Calculated properties

compound	symmetry	case	functional	result
tetragonal IrRuSrSi2	I-4m2	-	r2SCAN	volume 18.1 Å³/atom
VIr7	Fm-3m	-	r2SCAN	site moments (V) 0.84 μB
orthorhombic Ni3Co3Cr2	Pmmm	-	r2SCAN	unscreened plasma energy of free electrons 3.79 eV; least unscreened plasma energy over polarisations 3.47 eV; lowest plasmon 11.53 eV; plasmonic quality −ε1/ε2 at 633 nm 0.11; sunlight absorbed by an opaque piece 33 %; daylight through a 10 nm film 9 %
triclinic V4O3F9	P1	-	r²SCAN+U	energy above hull 1 meV/atom; density 3.51 g/cm³
tetragonal MnScSb2	P4/nmm	-	r2SCAN	magnetic moment 0.00 μB/atom
Ag3UI2Cl6	C2/m	-	r²SCAN+U	sizes of spin moments (with spin-orbit coupling, U) 1.05 μB; net spin moment (with spin-orbit coupling) 0.93 μB per formula unit
monoclinic AgN2O6	C2/c	-	r²SCAN+rVV10	shear modulus 7.0 GPa; Young's modulus 19.2 GPa; Poisson ratio 0.38; density 3.16 g/cm³; hydrostatic bulk modulus 14.9 GPa; universal anisotropy index 15
La2Ni4Si3P	P4mm	-	r2SCAN	unscreened plasma energy of free electrons 4.21 eV; least unscreened plasma energy over polarisations 3.86 eV; lowest plasmon 15.51 eV; sunlight absorbed by an opaque piece 48 %; daylight through a 10 nm film 34 %; width of hyperbolic range 0.00 eV
Y3Ag2In9	Immm	-	r2SCAN	mean Bader basin volume (Y) 18.8 Å³; mean Bader basin volume (Ag) 22.2 Å³; mean Bader basin volume (In) 26.3 Å³
tetragonal Sn4AgNi3La2	P-4m2	tin-119 Mössbauer spectra	r2SCAN	mean isomer shift against CaSnO3 or SnO2 1.73 mm/s
BaAuInSn2	Imm2	-	r2SCAN	interband ε2 (0.5 eV) 56; interband ε2 (0.75 eV) 34; interband ε2 (1 eV) 22; interband ε2 (1.25 eV) 17; interband ε2 (1.5 eV) 21; interband ε2 (2 eV) 23
KPuS2	R-3m	-	HSE06	calculated band gap 1.67 eV